{"formula": "reduced-density amorphous InGaZnO4 (ρ = 4.75 g cm⁻³)", "case": "12 O atoms (those within 4 Å of the defect) at an O vacancy (charge +2; the missing O was bonded to 3 In and 1 Ga; nearest metals In at 2.4 Å, In at 2.6 Å, Ga at 2.7 Å, In at 3.0 Å and Zn at 3.6 Å)", "xc": "DFT (r2SCAN)", "remark": "not checked against measurements; a learned potential made the glass; the structure isn't a minimum in HSE06; includes a lasting rearrangement of the glass; without the cell's charged background, about 0.2 eV higher per unit of positive charge", "mean O 1s binding energy shift in the initial-state approximation, relative to the same atoms without the defect [eV]": 0.23}